formula	space group	theory	result
Pt3PdV12	Pmmm, No. 47	DFT-r2SCAN	Fermi-level density of states g(EF) in the presence of SOC 1.05 per eV per atom
IrYB	P-6m2, No. 187	DFT-r2SCAN	Fermi-level density of states g(EF) in the presence of SOC 0.74 per eV per atom; cohesive energy with SOC 6.31 eV/atom
Sr2Pt4GaAs3	P-4m2	DFT-r2SCAN	Fermi-level density of states g(EF) in the presence of SOC 0.51 per eV per atom
In2PtSc3	Cmmm, No. 65	DFT-r2SCAN	Fermi-level density of states g(EF) in the presence of SOC 0.60 per eV per atom
Ag7Pt4	Cm, No. 8	DFT-r2SCAN	Fermi-level density of states g(EF) in the presence of SOC 0.43 per eV per atom
Al4Pt2Ru	R-3m, No. 166	DFT-r2SCAN	Fermi-level density of states g(EF) in the presence of SOC 0.25 per eV per atom; cohesive energy with SOC 5.41 eV/atom
VIrTe4	Pmn2_1, No. 31	r²SCAN+rVV10	Fermi-level density of states g(EF) in the presence of SOC 0.34 per eV per atom
SrAlSn3	I4mm	DFT-r2SCAN	Fermi-level density of states g(EF) in the presence of SOC 0.32 per eV per atom
La6TeSe2S3	C2/m, No. 12	r²SCAN+rVV10	Fermi-level density of states g(EF) in the presence of SOC 0.44 per eV per atom
Y3SnSe2	Immm	r²SCAN+rVV10	Fermi-level density of states g(EF) in the presence of SOC 0.30 per eV per atom
CdIrLa	Cmcm, No. 63	DFT-r2SCAN	Fermi-level density of states g(EF) in the presence of SOC 0.49 per eV per atom
TaHfB2	Amm2, No. 38	DFT-r2SCAN	Fermi-level density of states g(EF) in the presence of SOC 0.30 per eV per atom; cohesive energy with SOC 7.32 eV/atom